First-principles data

When CuTmGe in P6_3mc ([11-20] axis strained uniaxially by +1.2%) is calculated with HSE06, the theoretical band gap is 0.00 eV.

We ran r2SCAN-L on Pt3PdGeSi3 in R3m and found that its volume is 15.4 Å³ per atom.

When Te2O2SeS in Pm is calculated with LDA (VWN), the mean electron effective mass is 0.27 electron masses.

We ran HSE06 on TaSn2InO6 in Fm-3m (remark: doubtful) and found that its extinction coefficient at 589 nm is 0.000.